First-principles data

crystal  system  method  remark  result
clean monoclinic ZrO2(-111) surface  C atom (bonded to N and 3 C; one of 2 alike) of intact adsorbed SiH2(NHtBu)2, coverage 0.75 per nm²  r2SCAN on r2SCAN+rVV10 geometries  -  initial-state Bader charge of C (no core hole) 0.40 e; q_Bader(C) with the core hole (hole charge included) -0.70 e; extra electrons in the adsorbate's Bader volumes with the core hole relative to the ground state (overestimate of charge transfer) 0.15; full span of initial-state C 1s XPS shifts within the set of like atoms (highest − lowest) 0.10 eV
amorphous Al2O3 surface at a coverage of 7.2 F atoms per nm²  C atom (bonded to 3 F and C; one of 2 alike) of intact adsorbed hexafluoroacetylacetone (enol), coverage 0.90 per nm²  r2SCAN on r2SCAN+rVV10 geometries  one small patch, and a learned potential made the glass; the surface is metastable, as it has a lower form  initial-state Bader charge of C (no core hole) 1.90 e; q_Bader(C) with the core hole (hole charge included) 0.92 e; extra electrons in the adsorbate's Bader volumes with the core hole relative to the ground state (overestimate of charge transfer) 0.09
adsorbate-free Cu(111)  C atom (bonded to 3 H and C; one of 4 alike) of intact adsorbed Zr(NEtMe)4, coverage 0.67 per nm²  r2SCAN on r2SCAN+rVV10 geometries  -  initial-state Bader charge of C (no core hole) 0.01 e; full span of initial-state C 1s XPS shifts within the set of like atoms (highest − lowest) 0.15 eV
hydroxylated monoclinic HfO2 (-111) facet with 2.3 terminal OH and 2.3 μ-OH groups per nm²  C atom (bonded to O and Co; C-O 1.14 Å, C-Co 1.78 Å) of intact adsorbed Co(CO)3(NO), coverage 0.76 per nm²  r2SCAN on r2SCAN+rVV10 geometries  a bond of the surface opens  initial-state Bader charge of C (no core hole) 0.98 e